At the r2SCAN meta-GGA level, a neutral Th vacancy defect (Vac$_{Th}$) in ThMoB$_{4}$ (#65) (at the Th-rich extreme) shows a defect formation energy without geometry optimisation of 5.07 eV and a total moment difference (final − initial) of -1.6 μ_B.
According to r2SCAN+rVV10 with HSE06 band edges, a Se vacancy defect (Vac$_{Se}$) in HgZn$_{3}$Se$_{4}$ (#31) (at (0, 0.16, 0.4), Wyckoff 2a) (remark: further charges may be stable) has a (2+/0) transition level above the valence band of 0.50 eV and a (2+/0) transition level below the conduction band of 1.19 eV.
According to HSE06 hybrid DFT, the (001) surface of SrRh$_{2}$O$_{4}$ (#59) (half a plane of Rh termination above Sr, from the bulk band edges) has a valence band maximum below the vacuum level of 4.5 eV.
At the r2SCAN with HSE06 band edges level, V on Zn's site in Cu2ZnSiTe2S2 (C2) (in the growth that favours it most) shows a formation energy with the Fermi level at midgap of 1.11 eV.
According to r2SCAN+rVV10, a self-trapped electron polaron in K$_{2}$Mg$_{2}$AsP (#99) (remark: no self-trapped carrier was found) has a self-trapping energy of 0.00 eV.
According to HSE06 hybrid DFT, Li at the Be position (Li$_{Be}$) in wurtzite BeO has a (+/0) donor level above the valence band of 0.10 eV, a (+/0) donor level below the conduction band of 9.48 eV, a (0/−) acceptor level above the valence band of 0.88 eV and a (0/−) acceptor level below the conduction band of 8.69 eV.
At the r2SCAN+rVV10 with HSE06 band edges level, Co at the Al position (Co$_{Al}$) in Sr$_{2}$TbAlSe$_{5}$ (#36) shows a PL FWHM (300 K, electron capture, initial charge 0) of 0.33 eV.
According to HSE06 hybrid DFT, Mg at the Zr position (Mg$_{Zr}$) in monoclinic ZrO$_{2}$ (#14) (remark: the host may rearrange around Mg_Zr(+1)) has a spin magnetic moment in the +1 charge state of 1 μ_B.
At the r2SCAN meta-GGA level, TaCoP (#62) shows a net magnetic moment μ of 0.2 μB/atom.
According to r2SCAN with HSE06 band edges, N at the O position (N$_{O}$) in Ba(ClO$_{3}$)$_{2}$·H$_{2}$O (#15) (8f (0.12, 0.36, 0.12)) has a (+/0) donor level above the valence band of 1.26 eV, a (+/0) donor level below the conduction band of 5.84 eV, a (0/−) acceptor level above the valence band of 2.90 eV and a (0/−) acceptor level below the conduction band of 4.20 eV.
At the r2SCAN meta-GGA level, the (110) surface of YGaF6 (Fm-3m) (ending in 2 F over YGaF2) shows a surface energy per unit area of 1.2 J m⁻².
At the r2SCAN meta-GGA level, a substitutionally disordered alloy of Fe$_{x}$Rh$_{1-x}$Ga$_{3}$ (x = 0.5) (#136) shows a mean abs. μ$_{spin}$ in Rh spheres of 0.06 μ_B and a mean abs. μ$_{spin}$ in Fe spheres of 1.08 μ_B.
At the r2SCAN+rVV10 with HSE06 band edges level, vanadium at the Ba position in Ba$_{4}$SeS$_{3}$ (#65) (Wyckoff position 4j (0, 0.25, 0.5)) shows a number of unpaired electrons per defect of charge +3 of 0.00, a number of unpaired electrons per defect of charge +2 of 1, a number of unpaired electrons per defect of charge +1 of 2 and a number of unpaired electrons per defect of charge 0 of 3.
According to r2SCAN with HSE06 band edges, Si at the vanadium position (Si$_{V}$) in GaVO$_{4}$ (#63) has a number of unpaired electrons per defect of charge +1 of 0.00, a number of unpaired electrons per defect of charge 0 of 1 and a number of unpaired electrons per defect of charge -1 of 0.00.
According to r2SCAN with HSE06 band edges, Bi at the Pb position (Bi$_{Pb}$) in PbB$_{4}$O$_{7}$ (#31) (remark: further charges may be stable) has a number of unpaired electrons per defect of charge +1 of 0.00, a number of unpaired electrons per defect of charge 0 of 1 and a number of unpaired electrons per defect of charge -1 of 2.
In the lab, Se2O5 (P21/c) shows a formation enthalpy of -97.6 kcal/mol (298 K). At the r2SCAN+rVV10 level, Se2O5 (P21/c) shows a formation enthalpy of -0.6 eV/atom.
According to r2SCAN meta-GGA, a self-trapped hole (STH) in Sc$_{2}$S$_{3}$ (#70) (remark: no self-trapped carrier was found) has a self-trapping energy of 0.00 eV.
According to r2SCAN meta-GGA, the (010) surface of Ca3VN3 (Cmcm) (ending in 3 Ca over 3 N) has a mean in-plane tensile surface stress of 1.2 N/m.
At the r2SCAN with HSE06 band edges level, Mg on Ga's site in GaAlF6 (R-3) (remark: further charges may be stable) shows a number of unpaired electrons per defect of charge 0 of 1 and a number of unpaired electrons per defect of charge -1 of 0.00.
At the r2SCAN meta-GGA level, the (100) surface of ScCoP (Pnma) (ending in Sc over Co) shows a mean in-plane tensile surface stress of 0.6 N/m.
At the r2SCAN+rVV10 level, the dilute limit of Pt doping in Ti$_{3}$Te$_{4}$ (#12) (remark: it replaces Te; with a chemical potential of -1.14 eV for the replaced atom) shows an impurity solution energy relative to its pure element of 0.28 eV.
According to r2SCAN+rVV10 with HSE06 band edges, C at the O position (C$_{O}$) in Bi$_{6}$WO$_{12}$ (#148) (18f (0.04, 0.17, 0.88)) (remark: further charges may be stable) has a PL FWHM (300 K, electron capture, initial charge -1) of 0.55 eV.
At the r2SCAN meta-GGA level, the (110) surface of HfNiIrAl (F-43m) (ending in HfNiIrAl over HfNiIrAl) shows a work function φ of 4.3 eV.
At the r2SCAN+rVV10 level, NaNb2PS10 (C2/c) shows a vertical distance between the top and bottom atoms of a layer of 10.62 Å, a repeat distance per layer in the bulk of 12.41 Å and a nearest atom-pair distance across the interlayer gap of 3.22 Å.
According to r2SCAN+rVV10, the (110) surface of K$_{3}$SbSe$_{3}$ (#198) (K termination above Se and 2 Se) has a surface relaxation Δz of the outer K atoms (relative to the slab center, outward positive) of 1.12 Å.
At the HSE06 hybrid DFT level, a Sn-on-Be antisite defect (Sn$_{Be}$) in Ag$_{2}$BeSnS$_{4}$ (#82) (remark: further charges may be stable) shows a (2+/0) transition level above the valence band of 1.27 eV and a (2+/0) transition level below the conduction band of 0.81 eV.
At the r2SCAN meta-GGA level, the (10$\bar{1}$1) surface of NiMnSe$_{2}$ (#164) (half a plane of Ni termination above Se) shows a surface relaxation Δz of the outer Ni atoms (relative to the slab center, outward positive) of -1.90 Å.
In the lab, Te (P3121) shows an electron affinity of 4.6 eV. According to r2SCAN+rVV10, the (11$\bar{2}$0) surface of Te (#148) (Te termination above Te and Te, from the bulk band edges) has an electron affinity of 4.2 eV.
At the r2SCAN meta-GGA level, a substitutionally disordered alloy of (Ga$_{x}$Al$_{1-x}$)$_{2}$Se$_{3}$ (x = 0.95) (#9) shows a cell volume per atom of 25 Å³/atom.
According to r2SCAN with HSE06 band edges, a Ti vacancy defect (Vac$_{Ti}$) in Ba$_{7}$SrTi$_{8}$O$_{24}$ (#107) (crystallographic site 8c, frac. coords. [0.25, 0.25, 0.88]) (remark: By its imaginary polar vibration the perfect crystal would distort at 0 K, and these numbers are for the undistorted form) has a (2+/+) double donor level above the valence band of 0.30 eV and a (2+/+) double donor level below the conduction band of 3.01 eV.
According to r2SCAN meta-GGA, the (010) surface of Ti$_{5}$MoC$_{6}$ (#12) (Ti$_{2}$C$_{2}$ termination above TiMoC$_{2}$) has a surface energy per unit area of 3.6 J m⁻².
At the r2SCAN meta-GGA level, a Sn–Sn defect pair (Sn$_{Ge}$–Sn$_{Ge}$) in zinc-blende SiGe (ordered alloy phase) (remark: Sn_Ge–Sn_Ge(0) can rearrange into a lower defect; Sn_Ge(0) can rearrange into a lower defect) shows an association energy (Sn$_{Ge}^{0}$ + Sn$_{Ge}^{0}$ ⇌ (Sn$_{Ge}$-Sn$_{Ge}$)$^{0}$, positive means attraction) of -0.02 eV.